First-principles data

Q: What does r2SCANh give for C₉H₈BrNO₂ (P1̄, no. 2) (at a pressure of 2 GPa)?
A: The computed smallest direct gap is 2.582 eV.

Task: estimate the r2SCAN+D3(BJ) result for Cl2 Sr2 Te1 (R3̄m, no. 166).
Answer: electron effective mass 0.58 electron masses

Q: What does HSE06 hybrid DFT give for P1 Sc5 Se4 (I4/m, no. 87) (at a pressure of 2 GPa)?
A: The density of states within about 0.2 eV of the Fermi level is 0.311 states/eV per atom.

Task: estimate the CHGNet 0.3.0 (machine-learned potential) result for Ba3 Ni2 O12 P2 Sr1 (P4̄m2, no. 115).
Answer: shear modulus (Hill average) 61.02 GPa, Young's modulus (Hill average) 161.9 GPa, elastic constant C11 259.9 GPa, elastic constant C12 78.95 GPa, elastic constant C13 132.9 GPa and elastic constant C33 189.3 GPa

Q: What does HSE06 hybrid DFT give for TiVRh (P2/c) (at 5 GPa)?
A: The computed band gap is 0.00 eV.

Task: estimate the MACE-MPA-0 (machine-learned potential) result for As4 B8 N3 Sb1 (P3m1, no. 156).
Answer: volume 11.7 Å³ per atom

Task: estimate the DFT (PBEsol) result for CdZnGeSe4 (I-4).
Answer: hole mass (harmonic mean over directions) 0.238 m_e

Q: What does HSE06 hybrid DFT give for CsCl-type CaHg?
A: The bulk modulus is 38 GPa.